Mo3Si (Pm-3n, no. 223), V_Mo–S complex, S next to 6 Mo and 3 Si, including the vacancy's formation, S taken from H2S with release of H2, removed Mo referred to the pure element; r2SCAN meta-GGA (remark: not checked against measurements); solution energy (without zero-point energy) 2.38 eV; solution energy (with zero-point energy) 2.29 eV
SiO2/Si0.5Ge0.5(001) strained to Si, Si atom (bonded to 1 H at 1.47 Å, 2 O at 1.62 to 1.76 Å and 1 Si at 2.31 Å; bonded to the added H; 0.2 Å into the Si0.5Ge0.5 from the interface) at interstitial H (charge +1; 0.4 Å into the amorphous SiO2 from the interface) in a stack; HSE06 hybrid DFT (remark: one small model of the interface; the alloy is an ordered stand-in; includes a wider rearrangement of the stack); intrinsic-atomic-orbital (IAO) charge of Si (ground state) 1.08 e